Calculated properties

the transition state of the gas-phase reaction HfCpCl3 + Si(OH)(OSiH3)3 → HfCp(OH)Cl2 + SiCl(OSiH3)3 (singlet path; second reactant: a molecular model of a lone silanol; surface modeled: silica) was studied in ωB97X-D3(BJ) (remark: another of the model's groups binds in the highest saddle, which may lie too low), where its imaginary frequency ν‡ (absolute value) equals 302 cm-1, its bond length d_Hf–O of the additional bond between the two reacting species equals 2.29 Å, its Mayer bond order for the additional inter-reactant Hf-O bond equals 0.33 and its Hirshfeld group charge Q of the atoms originating from the first reactant equals 0.08 e.

splitting of Al(CH3)Br2* into co-products AlBr2* and CH3* on the (111) face of molybdenum was studied in rev-vdW-DF2 (remark: this method puts whole depositions too far uphill), where its energy of reaction with all species adsorbed separately equals 0.07 eV.

P on Si's site in diamond cubic Si in Fd-3m (in the growth that favours it most, with chemical potentials relative to the elements of -0.36 eV for P and 0 eV for Si) was studied in r2SCAN with HSE06 band edges (remark: not checked against measurements), where its formation energy in the +1 charge state with the Fermi level at the valence band maximum equals -0.30 eV and its formation energy with the Fermi level at midgap equals 0.27 eV.

gaseous Si(nBu)Cl2 (name: butyldichlorosilicon) was studied in binary-encounter-Bethe (BEB) theory on Hartree-Fock orbitals with an ωB97M-V threshold (remark: not checked against measurements), where its total ionisation cross section σ_ion for 70 eV electrons equals 19.4 Å², its total ionisation cross section σ_ion for 100 eV electrons equals 18.7 Å², its total ionisation cross section σ_ion for 200 eV electrons equals 14.6 Å², its total ionisation cross section σ_ion for 500 eV electrons equals 8.40 Å² and its total ionisation cross section σ_ion for 1000 eV electrons equals 5.05 Å².

Within HSE06 hybrid DFT, a vacancy of N next to a vacancy of Si in beta-Si3N4 in P63/m (charge +1, spin 1, on the N site with 3 Si at a mean 1.73 Å, about C1 symmetry, nucleus: Si with 4 N at 1.70 to 1.75 Å, 1.7 Å from the atom with the most spin) (remark: the isotropic part lacks core polarization) is found to have a ²⁹Si HFC Axx (principal value of smallest magnitude) of 12.0 MHz, an intermediate-magnitude principal value of the ²⁹Si hyperfine tensor of 14.4 MHz and a ²⁹Si principal hyperfine coupling constant of largest magnitude of 15.2 MHz.

Within PBEsol + Boltzmann transport, LuRu in Pm-3m (remark: the same calculation in r2SCAN missed its lab check) is found to have a phonon-limited electrical resistivity at 295 K of 9.14 μΩ cm, a phonon-limited electrical resistivity at 373 K of 11.4 μΩ cm and a phonon-limited electrical resistivity at 673 K of 18.6 μΩ cm.

Within r2SCAN+rVV10, the reaction GaCl3 → GaCl2* + Cl* on clean TiN(100) surface (1.16 nm² cell) (remark: not checked against measurements; other bonds change too) is found to have a ΔEr for forming the adsorbed products from the non-interacting reactants of -3.52 eV.

Within HSE06+D3(BJ)//r2SCAN+rVV10, a single Al adatom on α-cristobalite SiO2(101) with 4.9 F per nm² (unreacted with the surface) (remark: the same calculation in r2SCAN+rVV10 missed its lab check) is found to have a binding energy relative to the free atom (positive = bound) of 0.36 eV.

the H interstitial near the SiO2/Si(001) interface (model 3) (0.5 Å into the amorphous SiO2 from interface 1, bonded to 1 Si at charge +1, bonded to 1 Si at charge -1, Fermi level at the VBM of Si, against H2 molecules) was studied in HSE06 hybrid DFT (remark: one site in one model; not checked against measurements), where its ΔEf, charge state +1 equals -0.43 eV and its ΔEf, charge state -1 equals 2.16 eV.

An O atom (bonded to 1 Ga and 3 Zn at 1.83 to 2.30 Å) in amorphous gallium-zinc oxide (1:5 Ga:Zn) (defect-free, quenched sample 1) was studied in LAK on r2SCAN geometries (remark: such values missed their lab check; a learned potential made the glass), where its electric quadrupole coupling constant C_Q of the O-17 nucleus equals 2.26 MHz.

Within transition-state theory on optB88-vdW//r2SCAN+rVV10, tetrakis(dimethylamido)hafnium adsorbed on a full inhibitor layer of pivalic acid (bound by tBuCOOH + OH* → C5H9O2* + H2O; 3.3 per nm²), less one molecule per cell, on amorphous HfO2 surface bearing 6.7 OH groups per nm² (1.19 nm² cell) (remark: not checked against measurements; one patch of a glass that a learned potential made; with estimated vibrations) is found to have an Arrhenius activation energy for molecular desorption (250 °C) of 1.24 eV, a log10 of the first-order rate constant for molecular desorption in s⁻¹ at 150 °C of 4.3, a log10 of the first-order rate constant for molecular desorption in s⁻¹ at 250 °C of 7.1 and a log10 of the first-order rate constant for molecular desorption in s⁻¹ at 350 °C of 9.0.

a two-atom system of uncharged S and Xe in free space (lowest electronic state found, relative to the separate atoms) was studied in scalar-relativistic r2SCAN (remark: not checked against measurements), where its pair potential V(r) at r = 0.25 Å equals 9001.3 eV, its pair potential V(r) at r = 0.3 Å equals 6001.2 eV, its pair potential V(r) at r = 0.35 Å equals 4066.5 eV, its pair potential V(r) at r = 0.4 Å equals 2853.5 eV, its pair potential V(r) at r = 0.45 Å equals 2075.7 eV and its pair potential V(r) at r = 0.5 Å equals 1559.7 eV.

Within a collision-limit estimate on ωB97M(2)//PBE0-D3(BJ), the gas-phase reaction Ca(dmae)2 → Ca(dmae) + dmae (dmae: 2-dimethylaminoethoxo) (remark: not checked against measurements) is found to have a log10 of the upper limit to the high-pressure-limit rate constant (s⁻¹) at 200 °C of -29.4, a log10 of the upper limit to the high-pressure-limit rate constant (s⁻¹) at 300 °C of -20.6 and a log10 of the upper limit to the high-pressure-limit rate constant (s⁻¹) at 400 °C of -14.5.

phosphorus at the coherent heterophase boundary joining the (111) plane of rhodium to the (0001) plane of ruthenium (one solute atom per 0.75 nm², matched at 1:1 surface cells, rotated by 0°, Ru strained by -0.6% and -0.6%) was studied in DFT (PBEsol) (remark: the same calculation in r2SCAN missed its lab check; an idealized interface, with no sites tried inside the Ru; the conductor would break within itself first), where its Δ(2γ_int) per solute atom in the Rice-Wang model, solute on the Rh fracture surface (negative = embrittling) equals -1.69 eV.

Within PBEsol on r2SCAN+rVV10 geometries, wurtzite Al0.67Sc0.33N(0001) sandwiched between short-circuited Ti(0001) electrodes (8 cation planes thick, ordered alloy with zigzag chains of the rarer cation, hcp Ti strained to fit the film, single domain) (remark: the same calculation in r2SCAN+rVV10 missed its lab check; an electrode reconstructed; an interface reacted; includes any change in the interface's bonding) is found to have an electron barrier change ΔΦn upon polarization switching (away from the electrode minus toward it) of -0.21 eV.

An O atom (bonded to 2 Ga and 1 Zn at 1.80 to 2.18 Å) in amorphous multicomponent oxide with In, Ga and Zn cations in a mole ratio of 1:3:2 (defect-free, quenched sample 4) was studied in r2SCAN with semicore states (remark: such values missed their lab check; a learned potential made the glass), where its electric quadrupole coupling constant C_Q of the O-17 nucleus equals 3.50 MHz.